DFT results

MACE-MPA-0 (machine-learned potential) predicts that orthorhombic Ti2PdCu [Pmm2] has a lowest zone-center optical phonon frequency (negative if imaginary) of 81.68 cm-1.
PBE+D3(BJ) predicts that Rb2Li2TeSe3 [P3m1] (at 0.5 GPa) has a CBM effective mass of 0.40 mₑ.
PBEsol gives MgZn3S4 [P3m1] (-3.6% uniaxial strain along [0001]) an average strain perpendicular to the loading direction of 1.052 %.
r2SCAN predicts that monoclinic ordered YScAl0.5In0.5N3 [P2/m] has an average volume per atom of 12.3 Å³ per atom.
EAM (force field) gives tetragonal CoAgCu6 [P4/mmm] (remark: without LO-TO splitting) a highest Γ-point phonon frequency of 259 cm-1.
LDA predicts that Ta3W3N4 [P4mm] (+1% uniaxial strain along [110]) has a DOS within ~0.2 eV of E_F of 0.303 states/eV per atom.
PBE gives rhombohedral Al4Hf3C6 [R-3m] a DOS within ~0.4 eV of E_F of 0.141 states/eV per atom.
PBEsol gives tetragonal TiNbCuAl5 [P4/mmm] an average volume per atom of 15.3 Å³ per atom.